DFT results

[PBE0] monoclinic Ge1 N8 Si5 in Pm: computed band-gap energy = 6.18 eV